First-principles data

| crystal | space group | theory | bulk elastic modulus [GPa] |
|---|---|---|---|
| Ti5Sb3 | No. 62 | PBEsol | 121 |
| La2Fe2P2N | No. 12 | r2SCAN | 100 |
| Sc2Au2Sn | No. 127 | r2SCAN+rVV10 | 110 |
| Hf5NiPb3 | No. 193 | r2SCAN+rVV10 | 119 |
| SrLaN2 | No. 12 | r2SCAN | 50 |
| Nb3Te2 | No. 139 | r2SCAN+D3 | 68 |
| Ca2MnF6 | P42/mnm | r2SCAN+U | 79 |
| Zr2Co2Al | No. 71 | r2SCAN | 140 |
| BaAg3Cd2 | No. 191 | r2SCAN | 56 |
| ZrMnIr | No. 63 | r2SCAN | 174 |
| LiDy4Se5 | No. 87 | r2SCAN | 75 |
| Ag2GeS3 | No. 9 | r2SCAN+rVV10 | 43 |
| Ba3MgSi2O8 | No. 147 | r2SCAN | 101 |
| La2AlTe | Cmcm | r2SCAN+rVV10 | 55 |
| Zr3O | No. 155 | LDA | 152 |
| MnW7(P2O7)8 | No. 2 | r2SCAN+U | 57 |
| Li2Rh2C | No. 123 | r2SCAN | 124 |
| Ba3W2O9 | No. 167 | r2SCAN | 77 |
| RhSn8Ge15O48 | No. 1 | r2SCAN | 71 |
| Hf5Te4 | No. 87 | r2SCAN+rVV10 | 88 |
| Y7In3N2 | No. 65 | r2SCAN+rVV10 | 80 |
| SrAu6 | No. 139 | r2SCAN | 108 |
| La2(CN2)3 | No. 12 | r2SCAN+rVV10 | 92 |
| Sc4TiN4 | No. 87 | r2SCAN | 177 |